Calculations on TaFe₂Ge (Fm-3m, No. 225) with r²SCAN yield an E_form of -0.03 eV/atom.